DFT results

crystal  space group  case  functional  remark  result
rutile SnO2  P42/mnm  zirconium interstitial (Zr_{i}), in the energetically most favorable arrangement on its migration route  GGA-PBEsol  not checked against measurements  relaxation volume in charge state +4 with the Fermi level at the valence band maximum 16.8 Å^3; ΔV_rel (q = +4, EF = EC) 51.1 Å^3
zinc-blende GaAs  -  vacancy-beryllium pair (VAs–BeGa), lowest formation energy configuration for each q  HSE  -  relaxation volume in charge state +2 with the Fermi level at the valence band maximum 11.2 Å^3; ΔV_rel (q = +2, EF = EC) 48.7 Å^3; dΔE_f/dε for (001) in-plane biaxial strain (positive in tension), q = +2, εF = 0 at the VBM -58 meV/%; lowest slope of formation energy vs. tensile strain among defect orientations, uniaxial stress along [110], charge +2, Fermi level at the valence band maximum -33 meV/%; strain coefficient of the formation energy (tension positive) for uniaxial loading along [110] with free lateral relaxation, most positive over orientations, charge +2, Fermi level at EV -24 meV/%